Calculated properties

We ran DFT-r2SCAN on cubic CdO₂ [Pa3̄, #205] and found that its calculated band gap is 1.9 eV.
We ran DFT-HSE06 on monoclinic Mg₅CdS₆ [C2/m, #12] and found that its calculated band gap is 3.1 eV.